First-principles data

Q: What does PBE0-D3(BJ)/SMD//B3LYP-D4 with no outer waters give for the aqueous conversion of [NbO(C10H13N2O8)(H2O)] (distorted pentagonal bipyramidal, singlet, ligand bound by 2 amine N and 3 carboxyl O, protonated at carboxyl O) to [Nb(C10H12N2O8)(OH)(H2O)] (square antiprismatic, singlet, ligand bound by 2 amine N and 4 carboxyl O) (balanced by liquid water; ligand, in any protonation state: ethylenediaminetetraacetate) (remark: not checked against measurements)?
A: The standard ΔG at 25 °C is 1.4 kJ/mol.

Q: What does GGA-PBEsol give for an isolated Cu adatom on Al(111) with 25% In in the top layer (remark: the same calculation in r2SCAN+rVV10 missed its lab check on metal adatoms; the adatom is metastable, as it's lower once it enters or rearranges the surface; the added element's arrangement is assumed)?
A: The adatom adsorption energy E$_{ads}$ (gas-phase atom as zero, negative if bound) is -3.387 eV.

Q: What does r2SCAN+rVV10 give for a polar Pca2_1 Hf$_{0.5}$Zr$_{0.5}$O$_2$(001) slab between the Ti faces of two TiN(111) electrodes shorted together (8 cation planes thick, ordered alloy, rock-salt TiN strained to fit the film, abrupt single-domain model, polarization counted from cubic fluorite, polarized from bottom to top, with one added H atom between cation planes 5 and 6 from the bottom, one per 79 Å², neutral cell, planes counted from the interface that the polarization points away from) (remark: not checked against measurements; the film became distorted at an interface)?
A: The layer-averaged cation Bader charge (cation layer 7) is 2.55 e and the layer-averaged cation Bader charge (cation layer 8) is 2.00 e.

Q: What does HSE give for the point defect $\mathrm{Pt_{Ti}}$ in antiferrodistortive strontium titanate (charge +1, spin 1/2, about C1 symmetry, nucleus: O with 1 Pt at 1.93 Å, 1 Ti at 2.07 Å and 2 Sr at 2.65 to 2.68 Å, 1.93 Å from the atom with the most spin) (remark: some of the distortion may be the host's own)?
A: The ¹⁷O Fermi contact term is -11.5 MHz, the anisotropic ¹⁷O hyperfine coupling constant b (A∥ = a + 2b) is -23.9 MHz, the eQV_zz/h at the ¹⁷O nucleus is -6.92 MHz, the asymmetry parameter of the electric-field-gradient (EFG) tensor is 0.67, the spin density integrated over the atom's Voronoi cell is 0.145 electrons and the s-projected spin magnetization within the atom's PAW sphere is 0.002 electrons.

Task: estimate the harmonic transition-state theory on RPBE//rev-vdW-DF2 result for the reaction Al(CH3CH(CH2)CH3)3* → Al(CH3CH(CH2)CH3)2* + CH3CH(CH2)CH3* on Al-terminated θ-CuAl2(001) precovered with 1.6 hfac per nm² (1.83 nm² cell, hfac: hexafluoroacetylacetonate) (remark: the surface itself rearranges; it may split as it lands; the barrier may be far too high, as the top wasn't joined to the reactant; no saddle, as the path falls straight to the products; may be too fast, as any rise to the separated fragments isn't counted; the reactant is unbound in this method, so this means little).
Answer: log10(k$_1$/s⁻¹), forward step, T = 200 °C -6.0, log10(k$_1$/s⁻¹), forward step, T = 300 °C -3.2 and log10(k$_1$/s⁻¹), forward step, T = 400 °C -1.3

Task: estimate the r2SCAN ΔSCF on r2SCAN+rVV10 geometries result for a C atom (bonded to 3 H and C; one of 2 alike) of intact adsorbed AlMe2(OiPr) on pristine ($\bar{1}$11) facet of m-ZrO$_2$ (adsorbed at an areal density of 0.75/nm²) (remark: its lab check passed, but had no case like this).
Answer: C 1s BE (vs. E$_{vac}$ of the adsorbate-free surface, one-point calibration to experiment) 289.75 eV

Q: What does GGA-PBEsol give for the band of the symmetric Si-C stretch of CH3 bonded to Si (one mode per cell) at the reacting site after the step SiMe3(NMe2) → SiMe3* + NMe2* on bare Ge(100), with buckled dimers (p(2×2)) (1.3 nm² cell) (remark: not checked against measurements; the product may have lower forms; rough, from few k-points)?
A: The in-plane infrared intensity I$_x$ + I$_y$ per cell is 17 km/mol.

Q: What does HSE give for the point defect $\mathrm{K_{Ga}}$ in wurtzite gallium nitride (P6$_3$mc, #186) (charge +1, spin 3/2, about Cs symmetry, nucleus: Ga with 4 N at 1.92 to 1.96 Å, 1.96 Å from the atom with the most spin, mean of 2 alike) (remark: a state with opposed spins is lower; the ground state is unsure; the isotropic part lacks core polarization)?
A: The principal value of A(⁶⁹Ga) closest to zero is -25.8 MHz, the intermediate-magnitude principal value of the ⁶⁹Ga hyperfine tensor is -27.5 MHz and the gallium-69 hyperfine parameter along the principal axis of strongest coupling is -29.1 MHz.

Task: estimate the r²SCAN result for interstitially incorporated Pd in amorphous W$_2$C (initially placed in the largest voids and relaxed, averaged over sites) (remark: a learned potential made the glass).
Answer: Q$_B$(Pd), relaxed site -0.43 e, V$_B$(Pd), relaxed site 15.2 Å³, magnetic moment of Pd at rest 0 μB and d$_{NN}$ of Pd at its relaxed site 2.17 Å

Task: estimate the HSE06 on r2SCAN geometries result for a Ga atom (bonded to 4 O; 3.69 Å from the defect) at an O vacancy with two H 3.9 and 4.1 Å away (charge 0; as two H on metals; the missing O was bonded to 3 Ga; the metals nearest to the vacant site are Ga at 2.1 Å, Ga at 2.1 Å, Ga at 2.8 Å, Ga at 2.9 Å and Ga at 2.9 Å) in amorphous indium gallium oxide with an atomic In:Ga ratio of 1:5 (remark: such values missed their lab check; a learned potential made the glass; includes a lasting rearrangement of the glass).
Answer: ⁷¹Ga quadrupolar coupling constant C_Q 11.9 MHz

Q: What does r²SCAN give for ZrO$_2$:Ce (Pca2₁, Ce on 12.5% of cation sites) (-2% biaxially strained (111) film, disorder represented by a single Zr$_{28}$Ce$_4$O$_{64}$ SQS, concerted polarization flip, polar and spacer layers exchanging roles) (remark: the same calculation in r2SCAN+rVV10 missed its lab check; real films switch at far lower fields)?
A: The E$_c$,int from the path's maximum slope, forward direction is 4.1 MV/cm and the E$_c$ (intrinsic, max. path slope, backward) is 3.9 MV/cm.

Task: estimate the HSE06-D3(BJ)//r2SCAN+rVV10 with a CCSD(T) cluster correction result for the etch step (*Si)2(*SiH)Si(NH2) + HF(g) + HF(g) → (*Si)2(*SiH)SiF + HF(g) + NH3(g) (HF replacing NH2, with a second HF as the proton's relay) on (100) face of silicon in the 2×1 reconstruction, with each dimer passivated by one NH$_2$ and one H and NH$_2$ confined to one side of the row (lateral cell size: 1.18 nm²) (remark: r2SCAN+rVV10 missed its lab check on barriers; a higher saddle may lie on the way; the saddle covers only a later part of the step; the saddle covers only part of the step).
Answer: activation energy of the reverse reaction starting from the adsorbed products 0.28 eV

Task: estimate the harmonic transition-state theory on r2SCAN+rVV10//rev-vdW-DF2 result for dissociation of adsorbed SiH$_3$CH$_3$ into SiH$_2$CH$_3$* and H* on the Co/Si-terminated (100) surface of CoSi at an EtCp precoverage of 1.9 nm⁻² (periodic surface cell of 1.56 square nanometres) (remark: the same calculation in rev-vdW-DF2 missed its lab check on clean surfaces' barriers; it may split as it lands; the slab's lower magnetic state isn't used).
Answer: log10(k$_1$/s⁻¹), forward step, T = 200 °C 11.8, log10(k$_1$/s⁻¹), forward step, T = 300 °C 12.0 and log10(k$_1$/s⁻¹), forward step, T = 400 °C 12.1

Q: What does ωB97X-D3(BJ) give for the gas-phase silylation Co(EtCp)2 + SiH4 → Co(EtCp)(SiH3) + EtCpH (EtCpH: 1-ethylcyclopentadiene)?
A: The ΔS‡(298 K, 1 bar) relative to separated reactants on the doublet surface is -149.6 J/(mol K) and the zero-point vibrational energy contribution to the enthalpy of activation from separated reactants along the doublet path is 4.4 kJ/mol.

Q: What does r²SCAN give for a nearest-neighbor $\mathrm{Hf_{Al}}$–$\mathrm{Sc_{Al}}$ pair in wurtzite aluminum nitride (P6$_3$mc, #186) (most stable geometry for each charge state) (remark: not checked against measurements)?
A: The relaxation volume ΔV$_{rel}$ of the 0 charge state is 16.6 Å³, the rate of change of formation energy with (001) in-plane biaxial tensile strain at charge 0 is -362 meV/%, the rate of change of the formation energy with uniaxial-stress tensile strain along [100], q = 0, lowest value over orientations is -141 meV/% and the highest slope of formation energy vs. tensile strain among defect orientations, uniaxial stress along [100], charge 0 is -113 meV/%.

Q: What does HSE06 on r2SCAN+rVV10 geometries give for cation-codoped polar orthorhombic ZrO$_2$ containing Mg (6.25% of cation sites) and Mo (6.25% of cation sites) (zero stress, one Zr$_{28}$Mg$_2$Mo$_2$O$_{64}$ SQS supercell, coherent switching path through the t-phase)?
A: The calculated VBM–CBM gap (at the transition state) is 3.43 eV.

Q: What does r2SCAN with half a core hole give for an O atom (neighbours Ga at 1.82 Å (which has 4 O), In at 2.13 Å (5 O), Zn at 2.21 Å (5 O), In at 2.45 Å (6 O)) in amorphous oxide with a metal composition of In:Ga:Zn = 2:1:1 (quenched structure 5, no defects, broadening of 1 eV, energy axis shifted so the ZnO peak matches experiment) (remark: such values missed their lab check; a learned potential made the glass)?
A: The O K-edge onset energy (σ = 0.25 Mb) is 531.68 eV, the O K-edge XAS intensity-weighted average energy (IWAE, 528–548 eV) is 538.73 eV, the energy of the 1st of 3 peaks in the oxygen K-edge X-ray absorption spectrum is 533.5 eV, the O K-edge XAS peak position (peak 2 of 3) is 535.7 eV and the O K-edge XANES peak position (peak 3 of 3) is 538.8 eV.

Q: What does rev-vdW-DF2 give for the reaction Ni(tmeda)Cl2(g) + HCHO(g) → Ni(s) + tmeda(g) + CO(g) + 2 HCl(g) (tmeda: tetramethylethylenediamine) (remark: this method missed its lab check, putting depositions too far uphill)?
A: The ΔE$_{rxn}$ (electronic) is 1.06 eV, the reaction free energy at 200 °C with each gas at 1 bar is -0.70 eV, the reaction free energy at 300 °C with each gas at 1 bar is -1.01 eV and the reaction free energy at 400 °C with each gas at 1 bar is -1.32 eV.

Q: What does r²SCAN give for an In atom (bonded to 5 O; 3.94 Å from the defect) at an O vacancy (charge +2; the missing O was bonded to 2 In, 1 Ga and 1 Zn; nearest metals In at 2.3 Å, Zn at 2.3 Å, In at 2.9 Å, Ga at 2.9 Å and Ga at 3.4 Å) in amorphous In-Ga-Zn oxide (In:Ga:Zn = 2:3:1) (remark: not checked against measurements; a learned potential made the glass; without the cell's charged background, about 0.2 eV higher per unit of positive charge; with the core hole its sign may differ)?
A: The initial-state In 1s binding energy relative to the average for indium in the defect-free film is 0.05 eV and the In 1s BE shift (initial state only, same atom, defective minus pristine) is 0.12 eV.

Q: What does r2SCAN+rVV10 give for the point defect $\mathrm{Sr_{Mo}}$ in hexagonal molybdenum ditelluride (remark: the spin is unsure)?
A: The unpaired-electron count n$_{unp}$ at a net charge of -2 is 2 and the Sr local moment for q = -2 (PAW sphere) is 0.04 μB.

Task: estimate the ωB97M-V//ωB97X-D3(BJ) result for the gas-phase dissociation AlMe(SMe)⁺ → AlMe + SMe⁺ (rearranged) (remark: not checked against measurements).
Answer: dissociation energy at 0 K 3.67 eV

Task: estimate the HSE06 on r2SCAN geometries result for a Zn atom (bonded to 4 O; 3.10 Å from the defect) at interstitial H (charge -1; as H on metal; nearest metals Zn at 1.6 Å, In at 1.9 Å, Zn at 2.7 Å, Zn at 3.0 Å and Zn at 3.1 Å) in amorphous indium zinc oxide with an atomic In:Zn ratio of 1:3 (remark: such values missed their lab check; a learned potential made the glass; usually not the lowest form at this charge; the sign means little, as η is near 1).
Answer: C_Q (e²qQ/h) of ⁶⁷Zn -11.9 MHz

Q: What does r2SCAN+rVV10//rev-vdW-DF2 give for adsorbed SiCl on the (100) surface of rhodium (periodic surface cell of 1.16 square nanometres) (remark: lies above a mixture of thinner and denser layers in rev-vdW-DF2)?
A: The adlayer energy of formation normalized per adsorbate, 3.4 adsorbates per nm², reference gases SiH$_4$, HCl and H$_2$ is -3.93 eV and the adlayer energy of formation normalized per adsorbate, 5.2 adsorbates per nm², reference gases SiH$_4$, HCl and H$_2$ is -3.96 eV.

Task: estimate the r2SCAN+rVV10 result for the reaction F(g) → F(surface) on clean ZrN(100) surface after uptake of 14.3 F atoms/nm² (in-plane supercell area: 0.84 nm2) (remark: not checked against measurements; a rebuilt layer, which a real surface needn't reach; the slab may be too thin).
Answer: average reaction energy from zero to this coverage -5.63 eV